First-principles data

According to a mean-field microkinetic model on rev-vdW-DF2 (worse than guessing on published processes), ruthenium growth on Ru(0001) by thermal ALD with sequential pulses of Ru(COD)(CO)₃ and H₂ (doses: 10 Pa for 2 s then 100 Pa for 10 s, with 5 s purges, cod: 1,5-cyclooctadiene) (remark: this model missed its lab check; the model has no sink for the precursor's carbon, so any that stays limits growth; self-limited growth, with solid C favoured) has a net Ru GPC at 400 °C of 0.18 atoms/nm².
At the a mean-field microkinetic model on rev-vdW-DF2 (worse than guessing on published processes) level, the [RuCl₂(CO)₃]2/SiH₃Cl thermal ALD process for RuSi on Ru/Si-terminated RuSi(110) (CsCl structure) (doses: 10 Pa for 2 s then 100 Pa for 10 s, with 5 s purges) (remark: this model missed its lab check; growth from the precursor alone may be false; the model has no sink for the precursor's carbon, so any that stays limits growth; some by-products' volatility is assumed; unlimited, CVD-like growth from an endless supply of gas, off the film's composition; the amount may depend on the film's assumed reach; the outcome rests on a by-product's vapour pressure, which is very unsure) shows a net Ru GPC at 400 °C of 71 atoms/nm² and a net Si GPC at 400 °C of 110 atoms/nm².